{"formula": "cubic AlIn3N4", "sg": "P-43m, no. 215", "case": "-1% biaxial strain parallel to (001)", "xc": "HSE06", "calculated direct gap Eg,dir [eV]": 1.576}
{"formula": "Cd4HgS3Te2", "sg": "R3m", "case": "+6.75% shear strain between [11-20] and [1-100]", "xc": "HISS", "calculated direct gap Eg,dir [eV]": 0.457, "total energy per atom referenced to zero strain [meV/atom]": 9.046, "shear stress component [GPa]": 1.464}
{"formula": "NaScBi2O6", "sg": "R3", "case": "+3% biaxial strain in the (0001) plane", "xc": "SCAN0", "calculated direct gap Eg,dir [eV]": 2.389}
{"formula": "monoclinic GaCaH5", "sg": "P21, no. 4", "xc": "GW (G0W0@r2SCAN)", "calculated direct gap Eg,dir [eV]": 4.887}